crystal & symmetry & system & theory & volume [Å³ per atom] \\
\hline
PtNi7Ge2Si6 & Pm, no. 6 & +1.2% equibiaxial strain in (010) & MACE-MPA-0 (machine-learned potential) & 13.0 \\